First-principles data

Within BEEF-vdW, AlInRh₄Sc₂ (P4/mmm, No. 123) is found to have a V/N of 16 A^3/atom.

Within r²SCAN, Rh₄V₃Ti (I4/mmm, No. 139) is found to have a V/N of 14 A^3/atom.

Within MACE-MPA-0 (machine-learned potential), Pd₃Si₄ (C2/m, No. 12) is found to have a V/N of 16 A^3/atom.

VAlO3 (P21/m) was studied in HSE06 (remark: not the ground state), where its V/N equals 11 A^3/atom.

Within r²SCAN, Ir₃MoTi₂Hf₂ (F222, No. 22) is found to have a V/N of 16 A^3/atom.

Si₂CSn (P2/m, No. 10) was studied in PBEsol, where its V/N equals 18 A^3/atom.

PtSn₂S₆ (C2/m, No. 12) was studied in r²SCAN+D3(BJ), where its V/N equals 22 A^3/atom.

Within PBEsol, InPt₄ (I4/m, No. 87) is found to have a V/N of 16 A^3/atom.